Computed values

We ran revPBE on ThCr2Si2-type BaPd2As2 (biaxially strained by +3.6% in the (001) plane) and found that its near-Fermi-level density of states (DOS, window half-width ≈ 0.2 eV) is 0.439 states/eV per atom. We ran PBEsol on bcc Pt and found that its near-Fermi-level density of states (DOS, window half-width ≈ 0.2 eV) is 1.001 states/eV per atom and its mean magnitude of the group velocity on the Fermi surface is 6.576 10⁵ m/s. When VWSi4 (C2/m, #12) ([010] axis strained uniaxially by +1%) is calculated with PBEsol, the near-Fermi-level density of states (DOS, window half-width ≈ 0.2 eV) is 0.326 states/eV per atom, the strain-induced change in total energy is 0.972 meV/atom and the longitudinal stress in uniaxial tension (+) or compression (−) is 2.495 GPa. We ran r2SCAN on PtCu3Al6 (Pm) (+2% uniaxial strain along [001]) and found that its near-Fermi-level density of states (DOS, window half-width ≈ 0.2 eV) is 0.252 states/eV per atom.